DFT results

compound	symmetry	system	method	result	experiment
Sc2AlN3	P-3m1, no. 164	-	PBEsol	computed bandgap 0.30 eV	-
iron (110)	Fm-3m, no. 225	film 3.6 angstroms in thickness	EAM (force field)	γ_surf 2.38 J/m2	Fe (Im-3m): mean surface energy 2.1 J/m² (generally measured just below the melting point)